{"formula": "C2N2Se2Sn", "sg": "P-1, triclinic", "case": "pressure: 3 GPa", "xc": "vdW-DF", "remark": "doubtful", "hole mass (harmonic mean over directions) [m_e]": 0.797}
{"formula": "Ag2Br2I2Zn", "sg": "P1, triclinic", "xc": "DFT (PBEsol)", "hole mass (harmonic mean over directions) [m_e]": 0.534, "shear modulus (Hill average) [GPa]": 6.70, "Young's modulus (Hill average) [GPa]": 17.73, "Poisson's ratio (Hill average)": 0.323, "longitudinal speed of sound in a polycrystal [km/s]": 2.204}
{"formula": "Au2Cs2HfSe4", "sg": "C222, orthorhombic", "xc": "DFT (PBEsol)", "hole mass (harmonic mean over directions) [m_e]": 0.693, "shear modulus (Hill average) [GPa]": 16.14, "Young's modulus (Hill average) [GPa]": 40.77, "Poisson's ratio (Hill average)": 0.263, "longitudinal speed of sound in a polycrystal [km/s]": 2.644}
{"formula": "Br6GaRb", "sg": "P1, triclinic", "xc": "WC", "remark": "doubtful", "hole mass (harmonic mean over directions) [m_e]": 3.228}
{"formula": "ordered In0.5Ga0.5P", "sg": "P3m1, trigonal", "case": "biaxial ε∥ = +0.75%, (0001) plane", "xc": "GLLB-SC", "hole mass (harmonic mean over directions) [m_e]": 0.243}
{"formula": "Li3ReO4", "sg": "Imm2", "xc": "TASK", "remark": "doubtful", "hole mass (harmonic mean over directions) [m_e]": 0.833}
{"formula": "CH7Al3O", "sg": "P-1", "case": "on the lattice of CH7Ga3O", "xc": "r²SCAN+D3(BJ)", "hole mass (harmonic mean over directions) [m_e]": 1.189}
{"formula": "Li8O8PbSn", "sg": "Amm2, orthorhombic", "xc": "mBJ", "remark": "doubtful", "hole mass (harmonic mean over directions) [m_e]": 3.402}
{"formula": "AgHgS", "sg": "Ima2", "xc": "TPSS", "hole mass (harmonic mean over directions) [m_e]": 0.974, "median energy of the optical transitions [eV]": 3.360}
{"formula": "Ba2O6SbTa", "sg": "C2/m, monoclinic", "xc": "hybrid DFT (HSE06)", "remark": "doubtful", "hole mass (harmonic mean over directions) [m_e]": 0.335}
{"formula": "AlBiHRb", "sg": "P3m1, trigonal", "xc": "DFT (r2SCAN)", "remark": "doubtful", "hole mass (harmonic mean over directions) [m_e]": 0.137}
{"formula": "orthorhombic barium metasilicate", "case": "-3.6% biaxial strain parallel to (100), zero out-of-plane strain", "xc": "DFT (r2SCAN)", "hole mass (harmonic mean over directions) [m_e]": 6.862, "energy relative to the unstrained cell [meV/atom]": 20.72, "mean in-plane stress, positive in tension [GPa]": -5.819}
{"formula": "Pb4S3Se2Zn", "sg": "I4/mmm, tetragonal", "xc": "DFT (PBEsol)", "remark": "doubtful", "hole mass (harmonic mean over directions) [m_e]": 0.415}
{"formula": "AgCl6Cs2Rh", "sg": "Fm-3m, cubic", "case": "in the unit cell of Rb2AgRhCl6", "xc": "SCAN", "hole mass (harmonic mean over directions) [m_e]": 3.110}
{"formula": "Hf2O8Sr2Zr", "sg": "C2/m, monoclinic", "xc": "DFT (r2SCAN)", "hole mass (harmonic mean over directions) [m_e]": 2.474}
{"formula": "Be2HgSe3", "sg": "Cc, monoclinic", "xc": "DFT (r2SCAN)", "hole mass (harmonic mean over directions) [m_e]": 0.423}